With DFT-HSE06, we obtain for the Cl_{i} defect in polar orthorhombic zirconium(IV) oxide (remark: the guest may have taken a host atom's site; this charge state isn't settled) a Cl–Zr nearest-neighbour bond length for charge +2 of 2.39 Å.
Calculations on an O atom (bonded to 1 In, 1 Ga and 1 Zn; 3.63 Å from the defect) at interstitial H (charge +1; as a hydroxyl; nearest metals Ga at 2.4 Å, Zn at 2.6 Å, Ga at 3.2 Å, In at 3.2 Å and Ga at 3.4 Å) in a-InGaZnO4 at a low density of 4.75 g/cm³ with HSE06 on r²SCAN geometries (remark: such values missed their lab check; a learned potential made the glass; includes a lasting rearrangement of the glass) yield a ¹⁷O NMR quadrupolar coupling parameter C_Q of -2.99 MHz.
Calculations on the gas-phase reaction HiPr-amd → CH3CH(CH3)NC(CH3)NC(CH3)CH3 + H2 (HiPr-amd: N,N'-diisopropylacetamidine) with ωB97M(2)//PBE0-D3(BJ) (remark: the same calculation in ωB97M-V missed its lab check on main-group barriers) yield an enthalpy of activation at 298 K for a single step of 228.5 kJ/mol.
With DFT-r2SCAN, we obtain for an In atom (with a share of the trapped electrons; neighbours O at 2.15 and 2.26 Å; nearest metal Ga at 2.87 Å; 3.63 Å from the defect) at an O vacancy holding one H (charge -1; as H on metal; the missing O was bonded to 3 In; nearest metals In at 1.6 Å, In at 2.1 Å, Ga at 3.1 Å, In at 3.5 Å and In at 3.6 Å) in indium gallium oxide (amorphous, 1 In per 1 Ga) (remark: such values missed their lab check, which had only other elements; a learned potential made the glass; it may ionize in a larger cell; metals trap two of the electrons, and in HSE06 such forms are almost never as stable as charge +1) a QCC C_Q for In-115 of -391 MHz and a quadrupolar asymmetry parameter η_Q of 0.68.
With r²SCAN ΔSCF, we obtain for a Zn atom (neighbours O at 1.89, 1.95, 1.98 and 2.22 Å; nearest metal In at 3.14 Å) in amorphous InGaZnO_x (In/Ga/Zn molar ratio 2/2/1) (quenched sample no. 2, free of defects) (remark: not checked against measurements; a learned potential made the glass) a Zn 2p core-level shift (CLS) from the mean Zn binding energy in the pristine film of -0.18 eV.
Calculations on interstitial Si in cubic BAs in F-43m with r²SCAN with HSE06 band edges (remark: a lower state may be missing) yield a maximum stable charge state of 2 e and a lowest stable net charge of -1 e.
With r²SCAN-D4//ωB97X-D3(BJ), we obtain for NiHBr → NiBr + H (gas phase) (remark: not checked against measurements) a bond dissociation energy at 0 K of 2.65 eV.
Calculations on one Li atom on free-standing graphene with a 21.8° tilt boundary of pentagons and heptagons (at the transition state for passing through) with r²SCAN+rVV10 (remark: the spin state depends on the k-mesh) yield a local magnetic moment on the Li atom from Hirshfeld partitioning of 0.00 μB and a net magnetic moment (spin) of 0.68 μB.
With DFT-PBEsol, we obtain for t-phase Hf0.5Zr0.5O2 (space group P42/nmc) with 6.25 cation% Ce (-1% biaxial strain relative to the polar phase's (111) plane, lowest-energy orientation for this phase, one Hf15Zr15Ce2O64 SQS cell) (remark: not checked against measurements) a computed E_gap (counting any defect levels) of 2.47 eV.
With optB88-vdW//rev-vdW-DF2, we obtain for AlBrCl adsorbed on Al-terminated Al3Ta(110) (remark: the same calculation in rev-vdW-DF2 missed its lab check) a formation energy (reference phases: Al(s), HBr(g), HCl(g), H2(g)) of -3.46 eV.
With r²SCAN+rVV10, we obtain for the Co_{i} defect in aluminium antimonide (AlSb) (remark: a lower state may be missing) a N_unpaired (q = +1) of 2, a N_unpaired (q = -1) of 0.0 and a N_unpaired (q = -2) of 1.
Calculations on the formation of Si2Cl6 from SiCl4 and SiCl2 via gas-phase insertion with transition-state theory with Eckart tunneling on ωB97M-V//ωB97X-D3(BJ) (remark: this method missed its lab check on rates; may be far slower at low pressure) yield a log10 rate constant (cm3 molecule-1 s-1, 100 °C, high-P limit) of -23.0, a log10 rate constant (cm3 molecule-1 s-1, 200 °C, high-P limit) of -21.2, a log10 rate constant (cm3 molecule-1 s-1, 300 °C, high-P limit) of -20.1 and a log10 rate constant (cm3 molecule-1 s-1, 400 °C, high-P limit) of -19.2.
Calculations on a substitutional nitrogen impurity (N_O) in amorphous In-Ga-Zn-O of composition In:Ga:Zn = 3:1:2 (O site, original bond lengths 1.95 Å (Ga) and 2.08, 2.19, 2.27 Å (In), Fermi energy at the CBM, relative to ½N2 and ½O2) with HISS (remark: a learned potential made the glass; not checked against measurements, and a related check on crystals missed; a single hole may be bound too weakly; one site in one model) yield a formation energy in charge state 0 of 4.64 eV.
Calculations on randomly placed Cu atoms on Ru sites in RuAl in Pm-3m (6.1 per 100 lattice sites, or 12% of the Ru sites) with DFT-PBEsol yield a minimum interatomic distance r_min for Cu-Cu pairs of 2.98 Å, a shortest Cu–Ru distance of 2.83 Å, a shortest Cu–Al distance of 2.56 Å, a minimum interatomic distance r_min for Ru-Ru pairs of 2.92 Å, a shortest Ru–Al distance of 2.48 Å and a minimum interatomic distance r_min for Al-Al pairs of 2.82 Å.
With LAK ΔSCF on r²SCAN geometries, we obtain for a Ga atom (neighbours O at 1.84, 1.87, 1.93 and 2.15 Å; H at 1.73 Å; nearest metal Ga at 3.10 Å; 1.73 Å from the defect) at an O vacancy holding one H (charge +1; as H on metal; the missing O was bonded to 2 In and 1 Ga; nearest metals Ga at 1.7 Å, In at 2.2 Å, In at 2.3 Å, Zn at 2.7 Å and Zn at 3.5 Å) in amorphous InGaZnO_x (In/Ga/Zn molar ratio 4/2/3) (remark: not checked against measurements; a learned potential made the glass; without the cell's charged background, about 0.2 eV higher per unit of positive charge) a Ga 2p core-level shift (CLS) from the mean Ga binding energy in the pristine film of 0.23 eV.
Calculations on the gas-phase ligand exchange MoH2Cp2 + Al(CH3)3 → MoH2(CH3)Cp + Al(CH3)2Cp with PBE0-D3(BJ) on a saddle from the learned potential OrbMol-v2 (remark: not checked against measurements; DFT didn't confirm this saddle) yield a transition-state energy without ZPE or thermal corrections vs. the free reactants (singlet route, step 1 of 2) of 203.0 kJ/mol.